Calculated properties

Crystal	Symmetry	System	Theory	Remark	Result
cubic diamond (C)	-	vanadium interstitial migration, path: the lowest for long-range travel, charge +1	r2SCAN	this method missed its lab check	migration barrier at a hydrostatic volume change of -1.5% 3.081 eV; migration barrier at a hydrostatic volume change of +1.5% 3.027 eV; migration barrier at -2% biaxial strain in the (001) plane in the most favourable orientation 2.982 eV; migration barrier at +2% biaxial strain in the (001) plane in the most favourable orientation 2.853 eV; migration barrier at -1% strain under uniaxial stress along [110] in the most favourable orientation 3.151 eV; migration barrier at +1% strain under uniaxial stress along [110] in the most favourable orientation 3.092 eV
zinc-blende GaSb	F-43m	fluorine interstitial migration, path: the lowest for long-range travel, charge -1	r2SCAN	not checked against measurements	migration barrier at a hydrostatic volume change of -1.5% 0.677 eV; migration barrier at a hydrostatic volume change of +1.5% 0.668 eV; migration barrier at -2% biaxial strain in the (001) plane in the most favourable orientation 0.650 eV; migration barrier at -1% strain under uniaxial stress along [110] in the most favourable orientation 0.655 eV; migration barrier at +1% strain under uniaxial stress along [110] in the most favourable orientation 0.620 eV
cubic CaF2	-	copper interstitial migration, path: the lowest for long-range travel, charge +2	r2SCAN	a rival form or path lies close; the supercell may bias an open shell's anisotropy; not checked against measurements	migration barrier at a hydrostatic volume change of -1.5% 2.160 eV; migration barrier at a hydrostatic volume change of +1.5% 1.960 eV; migration barrier at -2% biaxial strain in the (001) plane in the most favourable orientation 2.101 eV; migration barrier at +2% biaxial strain in the (001) plane in the most favourable orientation 1.768 eV; migration barrier at -1% strain under uniaxial stress along [110] in the most favourable orientation 2.067 eV; migration barrier at +1% strain under uniaxial stress along [110] in the most favourable orientation 2.030 eV
c-BN	-	nickel interstitial migration, path: the lowest for long-range travel, charge 0	r2SCAN	not checked against measurements	migration barrier at a hydrostatic volume change of -1.5% 1.307 eV; migration barrier at a hydrostatic volume change of +1.5% 1.318 eV; migration barrier at -2% biaxial strain in the (001) plane in the most favourable orientation 1.357 eV; migration barrier at +2% biaxial strain in the (001) plane in the most favourable orientation 1.330 eV
face-centered cubic Pt	-	V_Pt-mediated Re_Pt diffusion, path: the lowest for long-range travel	PBEsol	a rival form or path lies close; this method missed its lab check	migration barrier at a hydrostatic volume change of -1.5% 3.031 eV; migration barrier at a hydrostatic volume change of +1.5% 2.820 eV; migration barrier at -2% biaxial strain in the (111) plane in the most favourable orientation 2.856 eV; migration barrier at +2% biaxial strain in the (111) plane in the most favourable orientation 2.663 eV; migration barrier at -1% strain under uniaxial stress along [100] in the most favourable orientation 2.882 eV; migration barrier at +1% strain under uniaxial stress along [100] in the most favourable orientation 2.800 eV
cuprite Cu2O	-	nickel interstitial migration, path: the lowest for long-range travel, charge 0	r2SCAN	a rival form or path lies close; not checked against measurements	migration barrier at a hydrostatic volume change of -1.5% 0.519 eV; migration barrier at a hydrostatic volume change of +1.5% 0.536 eV; migration barrier at -2% biaxial strain in the (001) plane in the most favourable orientation 0.493 eV; migration barrier at +2% biaxial strain in the (001) plane in the most favourable orientation 0.482 eV; migration barrier at -1% strain under uniaxial stress along [110] in the most favourable orientation 0.519 eV; migration barrier at +1% strain under uniaxial stress along [110] in the most favourable orientation 0.510 eV